DFT results

RuBr3 (P63/mcm) by BEEF-vdW => N(E) within ~0.4 eV of E_F 0.749 states/eV per atom
hexagonal Ba4SrGaAl5 (P-6m2), neutral vacancy on the Ba sublattice (V(Ba)) (14-fold site), 33-atom cell by PBEsol => N(E) within ~0.4 eV of E_F 0.734 states/eV per atom